DFT-r2SCAN run on Mg3Ir2RhSn3 (P-62m), neutral Rh interstitial, 27-atom cell finished: largest shift of a host atom = 0.779 Å
r2SCAN+D3(BJ) run on Pt5S5Se3Te2 (No. 156), Se_Te^{×} (site 2 of 2), 45-atom simulation cell finished: largest shift of a host atom = 0.085 Å
DFT-r2SCAN run on TiW2MoAl12 (No. 25), O_i^{×}, 32-atom simulation cell finished: largest shift of a host atom = 0.407 Å
DFT-PBEsol run on In6GaSb7 (No. 1), Li_i^{×}, 28-atom simulation cell finished: largest shift of a host atom = 0.078 Å
DFT-HSE06 run on BaSrSiO4 (No. 11), Sr_i^{×}, 56-atom simulation cell finished: largest shift of a host atom = 0.763 Å
DFT-r2SCAN run on YFe2O4 (C2/m), neutral Fe interstitial, 28-atom cell finished: largest shift of a host atom = 0.398 Å
DFT-r2SCAN run on TiTaNb6 (Amm2), neutral H interstitial, 32-atom cell finished: largest shift of a host atom = 0.083 Å
DFT-r2SCAN run on X2-scandium oxyorthosilicate (No. 15), He_i^{×}, 32-atom simulation cell finished: largest shift of a host atom = 0.165 Å
DFT-PBEsol run on Rb2NaRuF6 (No. 225), F_i^{×}, 30-atom simulation cell finished: largest shift of a host atom = 1.085 Å
DFT-r2SCAN run on Cd5ZnS2Te4 (No. 156), Cd_i^{×}, 48-atom simulation cell finished: largest shift of a host atom = 0.190 Å
DFT-HSE06 run on lead squarate (No. 141), O_i^{×}, 36-atom simulation cell finished: largest shift of a host atom = 0.370 Å
r2SCAN+D3(BJ) run on RbVOBr4 (No. 5), H_i^{×}, 28-atom simulation cell finished: largest shift of a host atom = 0.385 Å
DFT-r2SCAN run on Y6ScAlN8 (No. 166), Cu_i^{×}, 48-atom simulation cell finished: largest shift of a host atom = 1.001 Å
DFT-r2SCAN run on Zr3SnTe8 (No. 186), Te_i^{×}, 24-atom simulation cell finished: largest shift of a host atom = 0.961 Å
DFT-r2SCAN run on GaAlBAs3 (No. 8), V_As^{×} (site 2 of 3), 36-atom simulation cell finished: largest shift of a host atom = 0.479 Å
DFT-r2SCAN run on Cu4TlS3 (P4/mmm), neutral Cu interstitial, 32-atom cell (remark: doubtful: the result may have an error that comes from the set-up or the analysis) finished: largest shift of a host atom = 1.655 Å
DFT-r2SCAN run on La2AsSe (No. 166), O_i^{×}, 28-atom simulation cell finished: largest shift of a host atom = 0.298 Å
DFT-r2SCAN run on SrZnSi (No. 194), C_i^{×}, 24-atom simulation cell finished: largest shift of a host atom = 0.440 Å
DFT-r2SCAN run on ZnInGaSe3Te (No. 1), Zn_i^{×}, 35-atom simulation cell finished: largest shift of a host atom = 0.278 Å
DFT-r2SCAN run on AgAl2Te4 (No. 111), N_i^{×}, 28-atom simulation cell finished: largest shift of a host atom = 1.037 Å
DFT-r2SCAN run on Sn3Ge2Si3 (No. 156), Ge_i^{×}, 32-atom simulation cell finished: largest shift of a host atom = 0.207 Å
DFT-r2SCAN run on MoIr6Rh (No. 187), B_i^{×}, 24-atom simulation cell finished: largest shift of a host atom = 0.186 Å
DFT-PBEsol run on H6Cu3NiO6Cl2 (R-3m), neutral H interstitial, 36-atom cell finished: largest shift of a host atom = 1.248 Å
r2SCAN+D3(BJ) run on HfSTe (No. 11), S_i^{×}, 24-atom simulation cell finished: largest shift of a host atom = 0.945 Å